Calculated properties

With GAM, we obtain for CsRb4AgO2Te in P4/mmm, no. 123 an incompressibility of 18 GPa. With DFT-PBEsol, we obtain for MgCaAuAg in F-43m, no. 216 an incompressibility of 62 GPa. With DFT-PBEsol, we obtain for Ti4MoCu3 in P4/mmm an incompressibility of 148 GPa. Calculations on YPd6Zn in P4/mmm, no. 123 with MACE-MPA-0 (machine-learned potential) yield an incompressibility of 120 GPa. Calculations on In5N4Sb in R3m, no. 160 with MACE-MPA-0 (machine-learned potential) yield an incompressibility of 52 GPa. With DFT-PBEsol, we obtain for MgSnN2 in I41/amd, no. 141 an incompressibility of 163 GPa. Calculations on Ta3Ru4Cu in Pmmm, no. 47 with MACE-MPA-0 (machine-learned potential) yield an incompressibility of 257 GPa. Calculations on Ta2Nb2AsP3 in Cm, no. 8 with PET-OMat-S (machine-learned potential) yield an incompressibility of 189 GPa. With DFT-PBEsol, we obtain for CrFeCoSn in F-43m, no. 216 an incompressibility of 205 GPa. Calculations on SrMgIn2 in Fm-3m, no. 225 with DFT (LDA) yield an incompressibility of 41 GPa. Calculations on Ni3InSi2 in P6/mmm with MACE-MPA-0 (machine-learned potential) yield an incompressibility of 140 GPa. With PET-OMat-S+D3(BJ) (machine-learned potential), we obtain for LiTaOsPb in F-43m, no. 216 an incompressibility of 177 GPa.